First-principles data

| formula | case | method | remark | mean cation-only coordination number of F | mean fluorine bond length ⟨d⟩ [angstrom] | average Bader charge on the fluorine atoms [e] | mean cation-only coordination number of N | mean nitrogen bond length ⟨d⟩ [angstrom] | average Bader charge on the nitrogen atoms [e] |
|---|---|---|---|---|---|---|---|---|---|
| isolated slab with 6 metal-atom layers built from bulk P42/nmc Hf₀.₅Zr₀.₅O₂ in the (101) orientation | indexed on a 3.6 × 3.6 × 5.2 Å cell, Hf and Zr in alternate planes, bare, doped with 1 N for O and 1 F for O per 45 Å² cell, dopants in the second cation layer | r²SCAN+rVV10 | not checked against measurements; the doped film is only metastable | 3 | 2.240 | -0.80 | 4 | 2.140 | -1.66 |